We ran r2SCAN on Mg4SnO5 in No. 139 and found that its formation energy from the elements is -2.35 eV per atom.
When CuLi2Cl3 in No. 139 is calculated with SCAN, the average electron effective mass is 0.42 m_0.
When MgAgP in P4/nmm is calculated with HSE12, the Θ_D (elastic) is 353.2 K.
When Mn2B (dimanganese boride) in No. 140 (ε_[100] = -3%, uniaxial) is calculated with PET-OMAD-S (machine-learned potential), the E(ε) − E(0) is 10.16 meV atom⁻¹ and the axial stress under uniaxial loading (tensile positive) is -12.51 GPa.
When LaF2I in No. 166 is calculated with PBEsol+D3, the theoretical band-gap energy is 2.89 eV.
When ZnIrLaCa in No. 38 (ε_[001] = -2.25%, uniaxial) is calculated with PBEsol, the DOS within ~0.2 eV of E_F is 0.673 states/eV per atom, the average v_F is 3.605 10⁵ m/s, the E(ε) − E(0) is 2.271 meV atom⁻¹ and the axial stress under uniaxial loading (tensile positive) is -1.513 GPa.
We ran PBEsol on gamma-In4Au9 (under biaxial strain of +3% in the (001) plane) and found that its DOS within ~0.4 eV of E_F is 0.265 states/eV per atom, its E(ε) − E(0) is 14.38 meV atom⁻¹ and its mean in-plane stress (negative in compression) is 3.348 GPa.
We ran SCAN on SrGeH6 in Fm-3m and found that its formation energy from the elements is 0.06 eV per atom.